Computed values

1. second transition state in the aqueous cleavage of the Ga-O bond of Ga(OH)2(H2O)-OSn(OH)3 (a cluster model of an oxide of In, Ga, Zn or Sn, such as IGZO or ITO) by HCl, 3 further explicit waters, etchant at 1 mol/L, its parts already together, a path on which the metal first binds the new group; at this point: Ga-O breaks: B3LYP-D4/C-PCM (remark: the vibrations don't confirm a saddle) gallium–oxygen separation along the bond to the leaving group 2.923 Å, absolute value of the imaginary frequency 28 cm^-1
2. transition state in the aqueous cleavage of the Ga-O bond of [Ga(OH)3-OSi(OH)3]⁻ (a cluster model of a silicate of Ga) by OH⁻, 3 further explicit waters, etchant at 1 mol/L, hydrolysis; at this point: Ga-O breaks: B3LYP-D4/C-PCM (remark: continuum solvation is poor at so high a charge) gallium–oxygen separation along the bond to the leaving group 2.633 Å, absolute value of the imaginary frequency 104 cm^-1
3. the first transition state in the aqueous cleavage of the Ga-O bond of Ga(OH)2(H2O)-OGa(OH)2(H2O) (a cluster model of Ga2O3) by two HF, 3 further explicit waters, etchant at 1 mol/L, its parts already together, a path on which the metal first binds the new group; at this point: Ga-F forms: B3LYP-D4/C-PCM gallium–oxygen separation along the bond to the leaving group 1.876 Å, absolute value of the imaginary frequency 97 cm^-1, length of the forming Ga–F bond 2.680 Å, angle θ between the incipient bond and the bond to the leaving group (LG) 167 °
4. third transition state in the aqueous cleavage of the Ga-O bond of [Ga(OH)3-OSi(OH)3]⁻ (a cluster model of a silicate of Ga) by H2O2 (keeping its O-O bond), 3 further explicit waters, etchant at 1 mol/L, a path on which the metal first binds the new group; at this point: Ga-O breaks: B3LYP-D4/C-PCM gallium–oxygen separation along the bond to the leaving group 2.685 Å, absolute value of the imaginary frequency 32 cm^-1
5. the intermediate in the aqueous cleavage of the Ga-O bond of Ga(OH)2(H2O)-OGa(OH)2(H2O) (a cluster model of Ga2O3) by H2PO4⁻, 3 further explicit waters, etchant at 1 mol/L, a path on which the metal first binds the new group; at this point: with the bond whole and a new group other than water on the metal: B3LYP-D4/C-PCM gallium–oxygen separation along the bond to the leaving group 1.905 Å
6. gaseous Ga(OH)2, name: dihydroxogallium: ωB97X-D3(BJ) distance from the gallium centre to a ligand oxygen atom 1.798 Å, O–Ga–O valence angle 114 °
7. second transition state in the aqueous cleavage of the Ga-O bond of [Ga(OH)3-OSi(OH)3]⁻ (a cluster model of a silicate of Ga) by HF2⁻, 3 further explicit waters, etchant at 1 mol/L, a path on which the metal first binds the new group; at this point: Ga-F forms: B3LYP-D4/C-PCM (remark: continuum solvation is poor at so high a charge) gallium–oxygen separation along the bond to the leaving group 1.861 Å, absolute value of the imaginary frequency 54 cm^-1, length of the forming Ga–F bond 2.803 Å, angle θ between the incipient bond and the bond to the leaving group (LG) 84 °
8. the first intermediate in the aqueous cleavage of the Ga-O bond of Ga(OH)2(H2O)-OIn(OH)2(H2O) (a cluster model of an oxide of In, Ga, Zn or Sn, such as IGZO or ITO) by oxalic acid, 3 further explicit waters, etchant at 1 mol/L, a path on which the metal first binds the new group; at this point: with the bond whole and a new group other than water on the metal: B3LYP-D4/C-PCM gallium–oxygen separation along the bond to the leaving group 2.001 Å
9. the transition state in the aqueous cleavage of the Ga-O bond of [Ga(H2O)5-OH2]³⁺ by water, 3 further explicit waters, in pure water, water exchange; at this point: Ga-O breaks: B3LYP-D4/C-PCM (remark: continuum solvation is poor at so high a charge) gallium–oxygen separation along the bond to the leaving group 2.879 Å, absolute value of the imaginary frequency 107 cm^-1
10. gaseous Ga(OEt)2⁺, singlet, cation of: diethoxogallium: ωB97X-D3(BJ) distance from the gallium centre to a ligand oxygen atom 1.720 Å, O–Ga–O valence angle 180 °
11. second activated complex formed as F⁻ breaks the Ga–O bond of GaF₂(H₂O)-OGa(OH)₂(H₂O) (a cluster mimicking Ga₂O₃) in aqueous solution, 3 further explicit waters, etchant at 1 mol/L, a path on which the metal first binds the new group; at this point: Ga-O breaks: B3LYP-D4/C-PCM gallium–oxygen separation along the bond to the leaving group 2.913 Å, absolute value of the imaginary frequency 85 cm^-1
12. first transition state in the aqueous cleavage of the Ga-O bond of Ga(OH)2(H2O)-OSi(OH)3 (a cluster model of a silicate of Ga) by HF2⁻, 3 further explicit waters, etchant at 1 mol/L, a path on which the metal first binds the new group; at this point: Ga-F forms and H transfer: B3LYP-D4/C-PCM gallium–oxygen separation along the bond to the leaving group 1.829 Å, absolute value of the imaginary frequency 116 cm^-1, length of the forming Ga–F bond 2.669 Å, angle θ between the incipient bond and the bond to the leaving group (LG) 84 °
13. the transition state in the aqueous cleavage of the Ga-O bond of Ga(OH)F(H2O)-OGa(OH)2(H2O) (a cluster model of Ga2O3) by OH⁻, 3 further explicit waters, etchant at 1 mol/L, hydrolysis; at this point: Ga-O breaks: B3LYP-D4/C-PCM gallium–oxygen separation along the bond to the leaving group 2.724 Å, absolute value of the imaginary frequency 83 cm^-1
14. 1st intermediate of Ga-O cleavage by aq. HF₂⁻ (GaF₂(H₂O)-OGa(OH)₂(H₂O), cluster model for Ga₂O₃), 3 further explicit waters, etchant at 1 mol/L, a path on which the metal first binds the new group; at this point: with the bond whole and a new group other than water on the metal: B3LYP-D4/C-PCM gallium–oxygen separation along the bond to the leaving group 2.034 Å
15. second transition state in the aqueous cleavage of the Ga-O bond of [Ga(OH)3-OSi(OH)3]⁻ (a cluster model of a silicate of Ga) by F⁻, 3 further explicit waters, etchant at 1 mol/L, a path on which the metal first binds the new group; at this point: Ga-O breaks: B3LYP-D4/C-PCM (remark: continuum solvation is poor at so high a charge) gallium–oxygen separation along the bond to the leaving group 2.794 Å, absolute value of the imaginary frequency 80 cm^-1
16. the first transition state in the aqueous cleavage of the Ga-O bond of Ga(OH)2(H2O)-OZn(OH)(H2O)2 (a cluster model of an oxide of In, Ga, Zn or Sn, such as IGZO or ITO) by H3PO4, 3 further explicit waters, etchant at 1 mol/L, a path on which the metal first binds the new group; at this point: Ga-O forms: B3LYP-D4/C-PCM gallium–oxygen separation along the bond to the leaving group 1.884 Å, absolute value of the imaginary frequency 94 cm^-1, length of the forming Ga–O bond 2.589 Å, angle θ between the incipient bond and the bond to the leaving group (LG) 72 °